Computed values

RPBE//rev-vdW-DF2 run on decomposition of chemisorbed or physisorbed Si₂H₆ to surface-bound SiH₃SiH₂ and H on Ni/Si-terminated NiSi(111) (remark: no saddle was found on the path; the reactant is unbound in this method, so this means little; the top lies below the separated reactants or products) finished: barrier along the proposed path, relative to the adsorbed reactant = -0.10 eV
RPBE//rev-vdW-DF2 run on loss of one I atom from adsorbed WOI₂ to the surface, forming WOI* and I*, on Si-terminated WSi₂(112) in the tetragonal phase (remark: the surface itself rearranges; no saddle, as the path falls straight to the products; the top lies below the separated reactants or products) finished: barrier along the proposed path, relative to the adsorbed reactant = -0.32 eV
RPBE//rev-vdW-DF2 run on the reaction SiHCl* → SiH* + Cl* on Rh(211) (remark: no saddle, as the path falls straight to the products) finished: barrier along the proposed path, relative to the adsorbed reactant = 0.04 eV
optB88-vdW//rev-vdW-DF2 run on the reaction Co(CO)2* → Co(CO)* + CO* on Co/Si-terminated CoSi(100) (remark: the same calculation in rev-vdW-DF2 missed its lab check; no saddle was found on the path) finished: barrier along the proposed path, relative to the adsorbed reactant = 0.35 eV
optB88-vdW//rev-vdW-DF2 run on the reaction Al(CH3)3Cl* → Al(CH3)3* + Cl* on Al-terminated θ-CuAl2(001) (remark: the same calculation in rev-vdW-DF2 missed its lab check; no saddle, as the path falls straight to the products) finished: barrier along the proposed path, relative to the adsorbed reactant = 0.28 eV
r2SCAN+rVV10//rev-vdW-DF2 run on Al–ligand bond cleavage on Al-terminated γ-TiAl(110) (Al(CH₃CH(CH₂)CH₃)2Cl* → Al(CH₃CH(CH₂)CH₃)Cl* + CH₃CH(CH₂)CH₃*) (remark: the same calculation in rev-vdW-DF2 missed its lab check; no saddle, as the path falls straight to the products; the slab's lower magnetic state isn't used; the top lies below the separated reactants or products) finished: barrier along the proposed path, relative to the adsorbed reactant = -0.03 eV, top of the proposed energy profile, with the gas-phase reactant as the zero of energy = -1.70 eV
r2SCAN+rVV10//rev-vdW-DF2 run on loss of one H atom from adsorbed Si₂H₆ to the Mo(110) surface, leaving SiH₃SiH₂* and H*, at a chlorine precoverage of 8.9 atoms per nm², A = 1.12 nm² (remark: the same calculation in rev-vdW-DF2 missed its lab check on clean surfaces' barriers; an adsorbed state may be short-lived; the layer rearranges into a higher form than its reference, and a lower one may exist; the barrier may be far too high, as the top wasn't joined to the reactant; getting through the layer probably has a higher barrier; no saddle, as the path falls straight to the products) finished: barrier along the proposed path, relative to the adsorbed reactant = 0.45 eV
rev-vdW-DF2 run on surface reaction MoO₂Br(a) → MoOBr(a) + O(a) on the Si termination of hexagonal MoSi₂(10-11) (remark: this method missed its lab check; no saddle, as the path falls straight to the products) finished: barrier along the proposed path, relative to the adsorbed reactant = 0.89 eV